[ωB97X-D3(BJ)] the gas-phase ligand exchange GaH2(CH3) + BH3 → GaH3 + BH2CH3: d(Ga-C) for the reacting bond of reactant 1 = 1.96 Å, Mayer bond order in reactant 1 of the Ga–C bond involved in the reaction = 1.04, Hirshfeld charge of Ga in the first reactant = 0.43 e, r(B-H) for the reacting bond of reactant 2 = 1.20 Å, second-reactant Mayer bond order for the B–H bond that undergoes reaction = 0.98, B Hirshfeld charge (reactant 2) = 0.18 e